Simulation summary

| Crystal | Symmetry | System | Functional | Remark | Electron effective mass [m0] | measured |
|---|---|---|---|---|---|---|
| rocksalt barium selenide | #225 | - | PBEsol | - | 0.40 | - |
| rutile SnO2 | P42/mnm | +2.25% biaxial strain in the (001) plane, other dimensions held | LDA | - | 0.16 | unstrained SnO2 (rutile, P42/mnm): electron mass 0.24 m_e |
| zinc-blende CdTe | F-43m | at 1 GPa | r2SCAN | - | 0.09 | CdTe (cubic, F-43m) at ambient pressure: electron mass 0.096 m_e |
| cubic mercuric fluoride | - | under an applied pressure of 1.5 GPa | PBEsol | - | 0.26 | - |
| magnesium aluminate spinel | #227 | -4.5% (001) biaxial strain, out-of-plane dimension fixed | TPSS | - | 0.39 | - |
| ScInN2 | I-42d | - | LDA | - | 0.47 | - |
| aluminum nitride | - | - | PBEsol | - | 0.30 | - |
| rhombohedral MgPbSeTe | #160 | - | PBEsol | - | 0.22 | - |
| trigonal GaYN$_2$ | #156 | -2% equibiaxial strain in (0001) | PBE | - | 0.15 | - |
| tetragonal AlB$_2$N$_3$ | #119 | -0.5% equibiaxial strain in (100) | PBEsol | - | 0.42 | - |
| rocksalt strontium oxide | #225 | +1% equibiaxial strain in (111) | PBEsol+D3(BJ) | - | 0.50 | unstrained SrO (Fm-3m): electron mass 0.77 m_e (polaron, Hall mobility) |
| cubic RhNaRb$_2$F$_6$ | #225 | - | r2SCAN | - | 2.06 | - |
| c-boron arsenide | - | +2.4% equibiaxial strain in (111) | GFN1-xTB (tight binding) | - | 0.37 | - |
| hexagonal lithium arsenide | #194 | in the Li$_3$P lattice | PBEsol | - | 0.26 | - |
| zincblende boron phosphide | - | +2.4% (001) biaxial strain, out-of-plane dimension fixed | PBEsol+D3(BJ) | - | 0.31 | unstrained BP (zincblende, F-43m): electron mass 0.67 m_e (300 K) |
| rhombohedral ordered Cd$_{0.5}$Zn$_{0.5}$S$_{0.5}$Se$_{0.5}$ | #160 | - | PW91 | - | 0.10 | - |
| 3C-SiC | F-43m | +1.2% uniaxial strain along [110] | PBE | doubtful: the result may have an error that comes from the set-up or the analysis | 0.30 | unstrained SiC (zincblende, F-43m): electron mass 0.31 m_e |
| ZrSiC2 | P3m1 | +2.4% uniaxial strain along [11-20] | r2SCAN | doubtful | 0.30 | - |
| monoclinic BiMg$_6$As$_3$ | #8 | - | PBEsol | - | 0.06 | - |
| tetragonal AlSc$_2$N$_3$ | #139 | +4.5% [001] uniaxial strain | revPBE | - | 0.22 | - |
| rocksalt calcium selenide | #225 | under an applied pressure of 4 GPa | PBEsol | - | 0.34 | - |
| diamond (carbon) | - | -1% equibiaxial strain in (001) | LDA | - | 0.40 | unstrained C (diamond, Fd-3m): electron mass 0.386 m_e (single crystal, conductivity, time-resolved cyclotron resonance) |
| tetragonal MgKAs | #129 | - | PBEsol | - | 0.14 | - |
| GeSi3 | P3m1 | -1.5% uniaxial strain along [0001] | SCAN | - | 0.28 | - |